Within DFT-r2SCAN, cubic Y6MnS8 (yttrium manganese sulfide) in Fm-3m, cubic is found to have a net magnetization of 0.0 μB per atom.
triclinic Cs2Hg2F7 (cesium mercury fluoride) in P-1, triclinic was studied in DFT-r2SCAN, where its net magnetization equals 0.1 μB per atom.